| formula | symmetry | system | functional | remark | E_form [eV] |
|---|---|---|---|---|---|
| Cu14ZnGe | Amm2, No. 38 | Vac_Cu^{0} (site 2 of 7), 48-atom cell, from the pure elements | PET-OMat-S (machine-learned potential) | - | 1.1 |
| Bi2OS2 | Cmc21, No. 36 | Vac_Bi^{0} (4-fold site), 30-atom cell, from the pure elements | r2SCAN+SOC | doubtful: it includes the strain energy of another functional's geometry | 3.1 |
| Mg3La4Ag | P4/mmm, No. 123 | La_i^{0}, 32-atom cell, from the pure elements | DFT-HSE06 | doubtful: it includes the strain energy of another functional's geometry | 2.6 |
| Hf2Pd3Ag | P4mm | neutral Hf-on-Pd antisite (next to 1 Ag, 5 Hf and 4 Pd), 24-atom cell, from the pure elements | DFT-PBEsol | - | 2.5 |
| La3IrPd2Sn3 | P-62m, No. 189 | Pd_La^{0}, 27-atom cell, from the pure elements | r2SCAN-L | doubtful: it includes the strain energy of another functional's geometry | 2.7 |
| TaNbO5 | P2/m, No. 10 | Ta_Nb^{0}, 28-atom cell, from the pure elements | WC | doubtful: it includes the strain energy of another functional's geometry | -0.8 |
| Sn3GeSi2 | Cm, No. 8 | Sn_Ge^{0} (next to 1 Si and 3 Sn), 36-atom cell, from the pure elements | PET-OMat-S (machine-learned potential) | - | 0.2 |
| Sc4AuSeS2 | P2/m, No. 10 | Vac_Au^{0}, 32-atom cell, from the pure elements | DFT-HSE06 | doubtful: it includes the strain energy of another functional's geometry | 1.5 |
| Ca2MnSnSe4 | P2/m, No. 10 | O_i^{0}, 32-atom cell, from the pure elements | BEEF-vdW | doubtful: it includes the strain energy of another functional's geometry | -0.8 |
| Fe13Co3 | P4/mmm, No. 123 | Fe_Co^{0} (site 1 of 3), 32-atom cell, Co-rich | MACE-MPA-0 (machine-learned potential) | - | 0.0 |
| ZrNb2MoN4 | P3m1, No. 156 | N_i^{0}, 32-atom cell, from the pure elements | DFT (LDA) | doubtful: it includes the strain energy of another functional's geometry | 2.2 |
| Mg6RhPt | C2/m, No. 12 | Mg_Rh^{0}, 32-atom cell, from the pure elements | WC | doubtful: it includes the strain energy of another functional's geometry | 1.1 |
| NbCuAl | I4mm, No. 107 | Cu_Nb^{0}, 27-atom cell, from the pure elements | optB88-vdW | doubtful: it includes the strain energy of another functional's geometry | 0.9 |
| ordered Ga0.25Al0.75Sb | Amm2, No. 38 | Sb_i^{0}, 32-atom cell, from the pure elements | DFT-PBEsol | - | 2.4 |
| Ag2Sn3Se8 | C2/m, No. 12 | Ag_Sn^{0} (site 1 of 2), 26-atom cell, from the pure elements | DFT-PBEsol | doubtful | 0.8 |
| Y2AuZn | Fm-3m, No. 225 | Au_Zn^{0}, 32-atom cell, from the pure elements | DFT-r2SCAN | - | -1.1 |
| Ti4SnC2Se | P-6m2, No. 187 | Ti_Sn^{0}, 32-atom cell, from the pure elements | DFT-HSE06 | doubtful: it includes the strain energy of another functional's geometry | 1.4 |
| Sc4CNSe2 | P2/m, No. 10 | N_C^{0}, 32-atom cell, from the pure elements | r2SCAN+SOC | doubtful: it includes the strain energy of another functional's geometry | -1.9 |
| Rh3Pt5 | I4/mmm, No. 139 | Vac_Pt^{0} (next to 6 Pt and 6 Rh), 32-atom cell, Rh-rich | DFT-r2SCAN | - | 1.1 |
| Ti3VO6 | Pm, No. 6 | Va_O^{0} (site 5 of 6), 30-atom cell, from the pure elements | DFT-PBEsol | - | 5.5 |
| In2Al5P5As2 | R3m, No. 160 | Vac_Al^{0} (site 5 of 5), 42-atom cell, from the pure elements | PET-OMat-S (machine-learned potential) | - | 4.8 |
| AuCu2 | P63/mmc | neutral Cu vacancy (12-fold site), 36-atom cell, Cu-rich | BEEF-vdW | doubtful: it includes the strain energy of another functional's geometry | 0.1 |
| CdHg5Se2Te4 | Cm | neutral Se vacancy (next to 4 Hg), 36-atom cell, from the pure elements | DFT-PBEsol | - | 1.5 |
| TaVAl | Imma, No. 74 | Ta_V^{0}, 36-atom cell, from the pure elements | BLYP | doubtful: it includes the strain energy of another functional's geometry | 0.7 |
| ordered TaWSe3.5Te0.5 | Pm, No. 6 | Se_i^{0}, 24-atom cell, from the pure elements | DFT-HSE06 | doubtful: it includes the strain energy of another functional's geometry | 2.4 |
| ordered Sn0.2Ge0.8S0.8Se0.2 | Cm, No. 8 | Vac_Ge^{0} (site 1 of 4), 30-atom cell, from the pure elements | DFT (LDA) | doubtful: it includes the strain energy of another functional's geometry | 0.5 |
| CaSiF6 (calcium fluorosilicate) | R-3, No. 148 | O_i^{0}, 32-atom cell, from the pure elements | DFT (LDA) | doubtful: it includes the strain energy of another functional's geometry | 2.1 |
| Ni6Zn2Ge | P-62m, No. 189 | Ge_Ni^{0} (12-fold site), 27-atom cell, from the pure elements | SOGGA | doubtful: it includes the strain energy of another functional's geometry | 0.0 |
| LaPd3S4 | Pm-3n, No. 223 | Vac_Pd^{0}, 32-atom cell, from the pure elements | optB88-vdW | doubtful: it includes the strain energy of another functional's geometry | 0.9 |
| CaY8 | I4/mmm, No. 139 | C_i^{0}, 27-atom cell, Y-rich | r2SCAN+D3(BJ) | - | -1.1 |
| Ag10In3SnSb2 | Pm | neutral O interstitial, 32-atom cell, from the pure elements | SevenNet-0 (machine-learned potential) | - | -1.1 |
| elpasolite-type K2LiFeF6 | Fm-3m | neutral K vacancy, 30-atom cell, from the pure elements | DFT-HSE06 | doubtful: it includes the strain energy of another functional's geometry | 6.8 |